Task: estimate the vdW-DF3-opt1 result for LaCuSnS3 (No. 11) (-1% equibiaxial strain in (001)).
Answer: computed lowest direct bandgap 1.538 eV

Q: What does HISS give for CoAuCu (P3m1)?
A: The magnetic moment is 0.66 μB per atom.

Q: What does r²SCAN+rVV10 give for SrCaRh2Zn (No. 44)?
A: The formation enthalpy is -0.39 eV per atom.

Task: estimate the GGA-PBEsol result for barium aluminum tantalate (No. 225).
Answer: atomic volume 12.5 Å³ per atom

Task: estimate the GGA-PBEsol result for Tl2PdHgCl6 (No. 12) ([001]–[010] shear strain: +3%).
Answer: strain energy 0.583 meV atom⁻¹ and shear stress σ_s 0.224 GPa

Task: estimate the r²SCAN result for GaAlN2 (No. 59) ([010]–[001] shear strain: +3%).
Answer: strain energy 6.899 meV atom⁻¹ and shear stress σ_s 8.331 GPa

Task: estimate the HSE result for NbAlCo4 (No. 216) (remark: doubtful; without LO-TO splitting).
Answer: highest Γ-point phonon frequency 381 cm^-1

Q: What does r²SCAN give for RbAgInF6 (No. 5)?
A: The lowest zone-centre optic mode frequency (negative when imaginary) is 56.19 cm^-1.

Task: estimate the GGA-PBEsol result for SrMgZn2Ge2 (No. 164) (-1.6% equibiaxial strain in (0001)).
Answer: DOS within ~0.2 eV of E_F 0.172 states/eV per atom, strain energy 4.975 meV atom⁻¹ and avg. in-plane stress (+ = tension) -2.417 GPa

Q: What does rVV10 give for ScBr2I (No. 12)?
A: The bulk modulus K is 18 GPa.

Task: estimate the GGA-PBEsol result for Ga2Al2In3P7 (No. 44).
Answer: formation enthalpy -0.36 eV per atom

Q: What does r²SCAN give for MgCd3Se4 (No. 25)?
A: The low-frequency dielectric constant is 9.0.